DFT results

We ran DFT-r2SCAN on SrNiSi3 in I4mm (spin-orbit: if heavy) and found that its electrical resistivity due to phonon scattering at room temperature in the direction of highest conductivity (r²SCAN plus any spin-orbit coupling correction) is 16.67 μΩ cm, its r2SCAN electrical resistivity anisotropy ratio (max/min, including any SOC correction) is 1.93, its electron-phonon resistivity at 77 K in the Ziman approximation is 2.07 μΩ cm, its d ln ρe-ph/dT at room temperature (r2SCAN, SOC-corrected where applicable) is 0.394 % per K, its Drude relaxation time at room temperature (r2SCAN, with any spin-orbit correction) is 10.4 fs and its plasma frequency ωp (r²SCAN, with any spin-orbit correction) is 4.86 eV. We ran DFT-r2SCAN on C4OScTi4 in #139 (spin-orbit: if heavy) and found that its electrical resistivity due to phonon scattering at room temperature in the direction of highest conductivity (r²SCAN plus any spin-orbit coupling correction) is 10.65 μΩ cm, its r2SCAN electrical resistivity anisotropy ratio (max/min, including any SOC correction) is 8.74, its phonon-limited resistivity at 77 K from the Ziman formula (r2SCAN, including any spin-orbit correction) is 0.54 μΩ cm, its temperature coefficient of the phonon-limited resistivity at room temperature is 0.542 % per K, its Drude relaxation time at room temperature (r2SCAN, with any spin-orbit correction) is 22.9 fs and its plasma frequency ωp (r²SCAN, with any spin-orbit correction) is 3.76 eV. We ran DFT-r2SCAN on L12 AlCu3 in #221 (spin-orbit: if heavy) and found that its electrical resistivity due to phonon scattering at room temperature in the direction of highest conductivity (r²SCAN plus any spin-orbit coupling correction) is 3.99 μΩ cm, its r2SCAN electrical resistivity anisotropy ratio (max/min, including any SOC correction) is 1.00, its phonon-limited resistivity at 77 K from the Ziman formula (r2SCAN, including any spin-orbit correction) is 0.61 μΩ cm, its d ln ρe-ph/dT at room temperature (r2SCAN, SOC-corrected where applicable) is 0.366 % per K, its Drude relaxation time at room temperature (r2SCAN, with any spin-orbit correction) is 15.0 fs and its plasma frequency ωp (r²SCAN, with any spin-orbit correction) is 9.05 eV. We ran DFT-r2SCAN on Y4AlS3 in Pm-3m (spin-orbit: if heavy) and found that its electrical resistivity due to phonon scattering at room temperature in the direction of highest conductivity (r²SCAN plus any spin-orbit coupling correction) is 21.14 μΩ cm, its r2SCAN electrical resistivity anisotropy ratio (max/min, including any SOC correction) is 1.00, its phonon-limited resistivity at 77 K from the Ziman formula (r2SCAN, including any spin-orbit correction) is 3.02 μΩ cm, its d ln ρe-ph/dT at room temperature (r2SCAN, SOC-corrected where applicable) is 0.371 % per K, its Drude relaxation time at room temperature (r2SCAN, with any spin-orbit correction) is 19.7 fs and its ħω_p (r²SCAN) is 3.43 eV. When Ag2LiO3 in #59 (spin-orbit: if heavy) is calculated with DFT-r2SCAN, the electrical resistivity due to phonon scattering at room temperature in the direction of highest conductivity (r²SCAN plus any spin-orbit coupling correction) is 11.73 μΩ cm, the r2SCAN electrical resistivity anisotropy ratio (max/min, including any SOC correction) is 24.94, the phonon-limited resistivity at 77 K from the Ziman formula (r2SCAN, including any spin-orbit correction) is 3.82 μΩ cm, the d ln ρe-ph/dT at room temperature (r2SCAN, SOC-corrected where applicable) is 0.412 % per K, the Drude relaxation time at room temperature (r2SCAN, with any spin-orbit correction) is 10.4 fs and the plasma frequency ωp (r²SCAN, with any spin-orbit correction) is 3.80 eV. We ran DFT-r2SCAN on B5BeSc3 in #189 (spin-orbit: if heavy) and found that its electrical resistivity due to phonon scattering at room temperature in the direction of highest conductivity (r²SCAN plus any spin-orbit coupling correction) is 12.63 μΩ cm, its r2SCAN electrical resistivity anisotropy ratio (max/min, including any SOC correction) is 1.15, its phonon-limited resistivity at 77 K from the Ziman formula (r2SCAN, including any spin-orbit correction) is 0.47 μΩ cm, its temperature coefficient of the phonon-limited resistivity at room temperature is 0.534 % per K, its Drude relaxation time at room temperature (r2SCAN, with any spin-orbit correction) is 16.6 fs and its plasma frequency ωp (r²SCAN, with any spin-orbit correction) is 4.62 eV. When Ag2CaSi2 in #139 (spin-orbit: if heavy) is calculated with DFT-r2SCAN, the electrical resistivity due to phonon scattering at room temperature in the direction of highest conductivity (r²SCAN plus any spin-orbit coupling correction) is 6.80 μΩ cm, the r2SCAN electrical resistivity anisotropy ratio (max/min, including any SOC correction) is 1.58, the phonon-limited resistivity at 77 K from the Ziman formula (r2SCAN, including any spin-orbit correction) is 1.18 μΩ cm, the d ln ρe-ph/dT at room temperature (r2SCAN, SOC-corrected where applicable) is 0.382 % per K, the Drude relaxation time at room temperature (r2SCAN, with any spin-orbit correction) is 17.8 fs and the plasma frequency ωp (r²SCAN, with any spin-orbit correction) is 5.53 eV. When Al4GaMo in #182 (spin-orbit: if heavy) is calculated with DFT-r2SCAN, the electrical resistivity due to phonon scattering at room temperature in the direction of highest conductivity (r²SCAN plus any spin-orbit coupling correction) is 9.03 μΩ cm, the r2SCAN electrical resistivity anisotropy ratio (max/min, including any SOC correction) is 2.06, the phonon-limited resistivity at 77 K from the Ziman formula (r2SCAN, including any spin-orbit correction) is 0.92 μΩ cm, the d ln ρe-ph/dT at room temperature (r2SCAN, SOC-corrected where applicable) is 0.410 % per K, the Drude relaxation time at room temperature (r2SCAN, with any spin-orbit correction) is 31.4 fs and the plasma frequency ωp (r²SCAN, with any spin-orbit correction) is 3.78 eV. We ran DFT-r2SCAN on B4MgN2Sc2Ti in #160 (spin-orbit: if heavy) and found that its electrical resistivity due to phonon scattering at room temperature in the direction of highest conductivity (r²SCAN plus any spin-orbit coupling correction) is 27.06 μΩ cm, its r2SCAN electrical resistivity anisotropy ratio (max/min, including any SOC correction) is 3.14, its phonon-limited resistivity at 77 K from the Ziman formula (r2SCAN, including any spin-orbit correction) is 1.30 μΩ cm, its temperature coefficient of the phonon-limited resistivity at room temperature is 0.529 % per K, its Drude relaxation time at room temperature (r2SCAN, with any spin-orbit correction) is 12.1 fs and its plasma frequency ωp (r²SCAN, with any spin-orbit correction) is 3.40 eV. When GeSc5Se5 in #12 is calculated with DFT-r2SCAN, the electrical resistivity due to phonon scattering at room temperature in the direction of highest conductivity (r²SCAN plus any spin-orbit coupling correction) is 25.44 μΩ cm. When Nb3P in #82 is calculated with DFT-r2SCAN, the electrical resistivity due to phonon scattering at room temperature in the direction of highest conductivity (r²SCAN plus any spin-orbit coupling correction) is 232.31 μΩ cm. We ran DFT-r2SCAN on Mg2TiAlB8 in P6/mmm (spin-orbit: if heavy) and found that its electrical resistivity due to phonon scattering at room temperature in the direction of highest conductivity (r²SCAN plus any spin-orbit coupling correction) is 6.23 μΩ cm, its r2SCAN electrical resistivity anisotropy ratio (max/min, including any SOC correction) is 3.20, its phonon-limited resistivity at 77 K from the Ziman formula (r2SCAN, including any spin-orbit correction) is 0.17 μΩ cm, its d ln ρe-ph/dT at room temperature (r2SCAN, SOC-corrected where applicable) is 0.611 % per K, its Drude relaxation time at room temperature (r2SCAN, with any spin-orbit correction) is 25.9 fs and its plasma frequency ωp (r²SCAN, with any spin-orbit correction) is 4.84 eV.